- Mg2NiMn3O8 in C2/m, element: Mn: r2SCAN+U+V mean U_LR (r2SCAN) 6.46 eV, average intersite interaction V with the ligands from r2SCAN linear-response theory 0.93 eV
- RbPtBi in P2_13: GGA-PBEsol D_calc 8.25 g cm⁻³, Fermi-level density of states 0.22 per eV per atom
- CsCaLuF6 in F-43m: r2SCAN meta-GGA D_calc 4.46 g cm⁻³, energy relative to competing phases 56 meV atom⁻¹, E_coh per atom 5.37 eV/atom
- FeOF in P2_1/c: HSE06 hybrid DFT ΔE_f -2.2 eV/atom
- reidite (ZrSiO4) in I41/a: PBE0 calculated energy gap 6.8 eV [experiment: ZrSiO4 (body-centred tetragonal, I41/amd): band gap = 6.5 eV (approximate experimental value)]
- La3In in I4/mmm: r2SCAN meta-GGA (remark: the magnetic order is undecided) net magnetization 0.2 Bohr magnetons per atom
- AgFe2OF5 in Imma: r2SCAN+U calculated energy gap 1.6 eV
- Cs2LaCuBr6 in Fm-3m: HSE06 hybrid DFT calculated energy gap 4.1 eV